Computed values

hydroxylated α-cristobalite SiO2(101) (single silanols, 4.9 OH/nm²), band of the bend of OH bonded to Si (mixed with the Si-O stretch of OH bonded to Si; the higher in wavenumber of 2 such; one mode per cell) at the reacting site before the step O-SiH2I* + H2O → O-SiH2(OH)* + HI (earlier: SiH2I2 binds at O-H and loses I as HI), computational cell 1.6 nm² in area by r2SCAN+rVV10 => participation of the named motion in the band 42 %
HfO2(-111) (monoclinic, clean surface), band of the torsion of CH3 bonded to N (mixed with the skeletal bend at N bonded to two C and Hf; the 2nd highest in wavenumber of 3 such; one mode per cell) at the reacting site after the step SiMe2(NMe2)2 → SiMe2(NMe2)* + NMe2*, computational cell 1.3 nm² in area by r2SCAN+rVV10 (remark: the product may have lower forms) => participation of the named motion in the band 28 %